Simulation summary

- vacancy-ordered double perovskite Rb2SnCl6 (Fm-3m, #225), +3% uniaxial strain along [110]: PBEsol energy relative to the unstrained cell 1.237 meV/atom, uniaxial stress, positive in tension 0.430 GPa
- In4GaP3Sb2 (R3m, #160), -1.5% biaxial strain in the (0001) plane: PBEsol energy relative to the unstrained cell 4.337 meV/atom, mean in-plane stress, positive in tension -1.647 GPa
- Zr3Nb3C2N4 (P4mm, #99), +1.5% biaxial strain in the (001) plane: PET-MAD-S 1.6 (machine-learned potential) energy relative to the unstrained cell 8.402 meV/atom, mean in-plane stress, positive in tension 7.491 GPa
- ordered Sn0.25Si0.75 (Fmm2, #42), +1% uniaxial strain along [001]: LDA energy relative to the unstrained cell 0.690 meV/atom, uniaxial stress, positive in tension 0.905 GPa
- B20 MnSi (P213), +1% biaxial strain in the (001) plane: PET-OMat-S (machine-learned potential) energy relative to the unstrained cell 2.522 meV/atom, mean in-plane stress, positive in tension 3.425 GPa
- ScTe (P63/mmc), +2% uniaxial strain along [0001]: PBEsol energy relative to the unstrained cell 1.434 meV/atom, uniaxial stress, positive in tension 1.039 GPa
- ordered Mg0.5Cd0.5Te (R3m, #160), -1% biaxial strain in the (0001) plane: PET-OMat-S (machine-learned potential) energy relative to the unstrained cell 1.329 meV/atom, mean in-plane stress, positive in tension -0.607 GPa
- LaPd2Ge2 (I4/mmm, #139), -4.5% uniaxial strain along [001], other dimensions held: SevenNet-l3i5 (machine-learned potential) energy relative to the unstrained cell 18.69 meV/atom, uniaxial stress, positive in tension -7.103 GPa